At the PET-OMat-S (machine-learned potential) level, LaAlSeS (space group Pm) (remark: doubtful: the cell and its end members may not have kept one structure) shows an enthalpy of mixing ΔH_mix from the Pmn21 end members LaAlSe₂ and LaAlS₂ of 12.71 meV per atom.